r²SCAN gives HfRuAl (space group #189) a Bader partial charge averaged over Hf sites of 1.51 e, a Bader partial charge averaged over Ru sites of -2.82 e and a Bader partial charge averaged over Al sites of 1.31 e.

r²SCAN predicts that YMg4Pt2 (space group P42/mnm) has a shear elastic modulus of 26.0 GPa, an E of 69.6 GPa, a lateral contraction ratio ν of 0.34, a density of 6.81 g/cc, a hydrostatic bulk modulus of 71.9 GPa and a universal anisotropic index of 0.42.

r2SCAN+U shifted to the HSE06 gap gives SrGa3Cr9O19 (space group P63/mmc) a direct absorption onset at α = 1 μm⁻¹ of 3.94 eV, a computed offset of the absorption onset above the band gap of 0.21 eV, a direct absorption onset at α = 10 μm⁻¹ of 4.86 eV, a direct contribution to the absorption coefficient at 589 nm of 0.00 per μm and an ideal solar cell efficiency for a 0.5 μm thick absorber with direct absorption only of 0.1 %.

r²SCAN predicts that Hf6CoSn2 (space group #189) has a d_NN(Hf–Co) of 2.55 Å and a d_NN(Hf–Sn) of 2.98 Å.